Calculated properties

crystal  symmetry  system  theory  remark  gold Bader net charge at a total defect charge of +1 [e]  gold Bader net charge at a total defect charge of -1 [e]
Al4Sb3As  P-43m  interstitial Au, ordered alloy  r2SCAN+rVV10  this charge state isn't settled  -0.93  -1.38